Simulation summary

Within r2SCAN meta-GGA, tetragonal Ti-Fe-Al compound TiFe₂Al (P4/mmm) is found to have a formation energy of -0.19 eV/atom.